1. Bi$_4$BrCl$_3$O$_4$ (space group Amm2, no. 38), freestanding sheet, 1 layer: PBEsol+D3(BJ) conduction band minimum below the vacuum level 5.10 eV
2. Ag2ClBr (space group R-3m), (11-20) surface, 6.1 Å film: PBE conduction band minimum below the vacuum level 4.82 eV
3. AlGa$_5$N$_6$(10$\bar{1}$0) slab (space group P31m, no. 157), 9.6 Å film: r2SCAN conduction band minimum below the vacuum level 3.83 eV
4. w-BN(10$\bar{1}$0) slab, 13.3 Å film: PBE0@PBE conduction band minimum below the vacuum level 1.65 eV; vs experiment: BN (cubic, F-43m): electron affinity = -0.3 eV
5. GeSiSn$_2$(11$\bar{2}$0) slab (space group R3m, no. 160), 4.2 Å film, hydrogen-capped: PBEsol conduction band minimum below the vacuum level 3.35 eV
6. CdMg$_2$O$_6$Zn$_3$(10$\bar{1}$0) slab (space group P31m, no. 157), 14.9 Å film: r2SCAN conduction band minimum below the vacuum level 3.97 eV
7. BiNaSSe(11$\bar{2}$0) slab (space group R3m, no. 160), 4.1 Å film: HSE06@PBE conduction band minimum below the vacuum level 2.45 eV
8. Cd$_3$SeTe$_2$(100) slab (space group I$\bar{4}$m2, no. 119), 6.8 Å film: PBEsol conduction band minimum below the vacuum level 3.95 eV
9. GeMgN$_2$(11$\bar{2}$0) slab (space group R$\bar{3}$m, no. 166), 5.9 Å film: PBEsol conduction band minimum below the vacuum level 3.70 eV
10. WZ InP(10$\bar{1}$0) slab, 3.6 Å film: LDA conduction band minimum below the vacuum level 3.53 eV; vs experiment: InP (cubic, F-43m): electron affinity = 4.38 eV
11. γ-AlH$_3$(001) slab, 8.6 Å film: LDA conduction band minimum below the vacuum level 3.78 eV
12. gamma-GaSe (space group R3m), sheet, 1 layer: PBEsol+D3(BJ) conduction band minimum below the vacuum level 3.64 eV; vs experiment: GaSe (phase not stated): electron affinity = 3.35 eV
13. O$_2$Ti(001) slab (space group Pnma, no. 62), 4.5 Å film: PBE conduction band minimum below the vacuum level 4.21 eV; vs experiment: O2Ti (phase not stated): electron affinity = 4.2 eV (approximate, solar cell photoanode)
14. rock-salt OZn(001) slab, 12.8 Å film: PBEsol+D3(BJ) conduction band minimum below the vacuum level 3.76 eV; vs experiment: OZn (P63mc): electron affinity = 4.2 eV
15. BP, slab model of the (110) surface, about 10 Å thick, with N for the outermost P: PBEsol conduction band minimum below the vacuum level 4.28 eV
16. Zn2SSe (space group R3m), (11-20) surface, 3.9 Å film: PBEsol conduction band minimum below the vacuum level 3.30 eV